DFT results

Formula; Case; Theory; Result
prereaction complex for gas-phase formation of SiCl(OH)₃ and HCl from SiCl₂(OH)₂ and H₂O by protonolysis; spin multiplicity 1; ωB97X-D3(BJ); "Si-Cl distance (bond that the reaction breaks) 2.04 Å; Si-Cl Mayer bond order (bond that the reaction breaks) 1.19; H-O distance (bond that the reaction breaks) 0.97 Å; H-O Mayer bond order (bond that the reaction breaks) 0.98; Si-O distance (bond that the reaction forms) 3.43 Å; Si-O Mayer bond order (bond that the reaction forms) 0.02"
exit-channel complex of the gas-phase CoCl₂ + SiH₂I₂ → CoClI + SiH₂ClI ligand exchange; quartet spin state; ωB97X-D3(BJ); "Si-Cl distance (bond that the reaction forms) 2.04 Å; Si-Cl Mayer bond order (bond that the reaction forms) 1.18"
the transition state of the gas-phase ligand exchange SiHCl2CH2CH3 + Zn(C2H5)2 → SiHCl(CH2CH3)2 + Zn(C2H5)Cl; singlet path; ωB97X-D3(BJ); "Si-Cl distance (breaking bond) 2.19 Å; Si-Cl Mayer bond order (breaking bond) 0.84; Zn-C distance (breaking bond) 2.11 Å; Zn-C Mayer bond order (breaking bond) 0.51; Si-C distance (forming bond) 2.29 Å; Si-C Mayer bond order (forming bond) 0.56"
the gas-phase protolysis SiCl(CH3)3 + CH3SH → Si(CH3)3(SCH3) + HCl; -; ωB97X-D3(BJ); "Si-Cl distance (reacting bond in the first reactant) 2.08 Å; Si-Cl Mayer bond order (reacting bond in the first reactant) 1.09; Hirshfeld charge on the Si in the first reactant 0.39 e; H-S distance (reacting bond in the second reactant) 1.34 Å; H-S Mayer bond order (reacting bond in the second reactant) 0.98"
transition state of the gas-phase ligand exchange MoCp2Cl2 + SiH3N(CH3)2 → Mo(N(CH3)2)Cp2Cl + SiH3Cl; step 1 of 2 along the singlet reaction coordinate; ωB97X-D3(BJ); "Si-Cl distance (bond that the reaction forms) 2.84 Å; Si-Cl Mayer bond order (bond that the reaction forms) 0.22"